reaction Ru(tmm)(CO)3* → Ru(tmm)(CO)2* + CO* on Ru(10-15) precovered with 8.9 NH per nm², 1.69 nm² cell, tmm: trimethylenemethane by rev-vdW-DF2 (remark: this method missed its lab check on clean surfaces' barriers) -> forward barrier Ea,fwd, referenced to the adsorbed reactant 0.13 eV, Ea,app (from the gas-phase reactant) -1.84 eV